Formula & Space group & Case & Functional & Na-induced change in net cell magnetic moment (one atom added) [Bohr magnetons] \\
\hline
orthorhombic lutetium molybdate & - & Na interstitial & r²SCAN & 0.00 \\
Fe3AlSi2 & P4/mmm & interstitial Na & r²SCAN & 8.13 \\